* InGaZnO4 in a low-density amorphous state at 4.75 g/cm³, O atom (neighbours Ga at 1.85 Å (which has 4 O), Zn at 2.01 Å (3 O), In at 2.06 Å (4 O)), pristine, quenched model 2, 1 eV broadening, energies calibrated against the measured ZnO peak: LAK with a full core hole on r2SCAN geometries (remark: such values missed their lab check; a learned potential made the glass) onset of the O K-edge absorption (where the cross-section reaches 0.25 Mb) 531.61 eV, centroid of the O K-edge absorption (over 528 to 548 eV) 538.27 eV, peak energy of the O K-edge absorption (1st of 2 peaks) 532.8 eV, peak energy of the O K-edge absorption (2nd of 2 peaks) 535.2 eV